DFT results

Within B2GP-PLYP-D3(BJ)//ωB97X-D3(BJ), gaseous Ru(EtCp)Me (name: (ethylcyclopentadienyl)(methyl)ruthenium) (remark: not checked against measurements) is found to have a vertical ionization energy of 7.11 eV and an adiabatic ionization energy of 6.79 eV. the dissociative attachment of a free electron to GeHCl (gas phase, products GeH⁻ and Cl) was studied in PBE0-D3(BJ)//ωB97X-D3(BJ) (remark: not checked against measurements), where its thermodynamic energy threshold E$_{thr}$ at 0 K equals 2.82 eV. the reaction 2 Ni(CH2CHCH2)Cp(g) + 1/2 Si2Cl6(g) + 7/2 H2(g) → Ni2Si(s) + 2 CpH(g) + 2 CH3CHCH2(g) + 3 HCl(g) was studied in ωB97M(2) with measured sublimation enthalpies and rev-vdW-DF2's formation energy of the solid (remark: the same calculation in ωB97M-V missed its lab check), where its enthalpy of reaction at 298 K equals 1.33 eV. Within HSE06 on r2SCAN geometries, a Ga atom (bonded to 4 O; 3.80 Å from the defect) at interstitial H (charge +1; as a hydroxyl; nearest metals In at 2.6 Å, In at 2.6 Å, In at 2.8 Å, In at 2.9 Å and In at 3.1 Å) in non-crystalline In–Ga–Zn oxide with [In]:[Ga]:[Zn] = 3:1:1 (remark: such values missed their lab check; a learned potential made the glass; the sign means little, as η is near 1) is found to have a C_Q (e²qQ/h) of ⁷¹Ga of -13.7 MHz.